r2SCAN+U, with independent particles gives Nb2TiO3 (P4/mmm) (gap: HSE06, wavelength: 430, period: 100, width: 30, height: 150) a refractive index n of the film at 430 nm of 2.11 and a film k at 430 nm of 2.37.